[r2SCAN+rVV10] TaNb2WTe8 (Imm2, no. 44): E_form = -0.38 eV atom⁻¹
[r2SCAN meta-GGA] Ti4IrIn (C2/m, no. 12): E_form = -0.44 eV atom⁻¹
[r2SCAN meta-GGA] Lu2Ni3B6 (Cmmm, no. 65): E_form = -0.63 eV atom⁻¹
[r2SCAN meta-GGA] LaCo2SnSb (P4/nmm, no. 129): E_form = -0.42 eV atom⁻¹
[r2SCAN meta-GGA] LaSc2Mg (Immm, no. 71): E_form = 0.04 eV atom⁻¹
[r2SCAN meta-GGA] LaPdZnGa2 (I-4m2): E_form = -0.70 eV atom⁻¹
[r2SCAN meta-GGA] Cu5Ag (P4/mmm): E_form = 0.06 eV atom⁻¹
[r2SCAN+rVV10] CsAmCl6 (R-3m): E_form = -1.80 eV atom⁻¹
[r2SCAN meta-GGA] Ag2BiGaS4 (Pmn21): E_form = -0.42 eV atom⁻¹
[r2SCAN+rVV10] K2MgU2Te6 (C2/m, no. 12): E_form = -1.10 eV atom⁻¹
[r2SCAN meta-GGA] Y2AgIn8 (P4/mmm): E_form = -0.38 eV atom⁻¹
[r2SCAN+rVV10] Th2CCl3 (C2/m, no. 12): E_form = -1.88 eV atom⁻¹
[r2SCAN meta-GGA] La2Pd3Ge2 (C2/m, no. 12): E_form = -0.87 eV atom⁻¹
[r2SCAN+rVV10] C14H10BrN3O3S (P-1, no. 2): E_form = -0.08 eV atom⁻¹
[r2SCAN+U] VS3O9 (Cc, no. 9): E_form = -1.52 eV atom⁻¹
[r2SCAN+rVV10] Rb2Ag2ZrSeS3 (P1, no. 1): E_form = -1.17 eV atom⁻¹
[r2SCAN meta-GGA] Sr2Mg4Au3In (P-4m2, no. 115): E_form = -0.53 eV atom⁻¹
[r2SCAN meta-GGA] VMo2B2 (Cmmm): E_form = -0.55 eV atom⁻¹
[r2SCAN+U] Cs2MnSn3O8 (R3m): E_form = -1.92 eV atom⁻¹
[r2SCAN meta-GGA] Am2O2Se (P-3m1): E_form = -2.86 eV atom⁻¹
[r2SCAN meta-GGA] Na2SrGdF8 (I-4m2, no. 119): E_form = -3.47 eV atom⁻¹
[r2SCAN+rVV10] CsRb2AsCl6 (P2_1/c, no. 14): E_form = -1.73 eV atom⁻¹
[r2SCAN+U] Ni2InO4 (Fd-3m, no. 227): E_form = -1.34 eV atom⁻¹
[r2SCAN meta-GGA] NaBaY(BO3)2 (R-3, no. 148): E_form = -3.02 eV atom⁻¹
[r2SCAN meta-GGA] La2PtIn (Cmcm, no. 63): E_form = -0.93 eV atom⁻¹
[r2SCAN+rVV10] SrPuO2(TeO3)2 (C2/m, no. 12): E_form = -2.11 eV atom⁻¹
[r2SCAN meta-GGA] NiCu2 (Cm, no. 8): E_form = 0.04 eV atom⁻¹
[r2SCAN meta-GGA] Ba2Zn3 (Cmce, no. 64): E_form = -0.15 eV atom⁻¹
[r2SCAN meta-GGA] Ca2Ir3PdGe4 (P-4m2): E_form = -0.68 eV atom⁻¹
[r2SCAN meta-GGA] CuCrHfS4 (P2_1/m, no. 11): E_form = -1.16 eV atom⁻¹
[r2SCAN meta-GGA] ErFe6Ga6 (Immm, no. 71): E_form = -0.28 eV atom⁻¹
[r2SCAN meta-GGA] RaAl2Si2O8 (P-3, no. 147): E_form = -3.26 eV atom⁻¹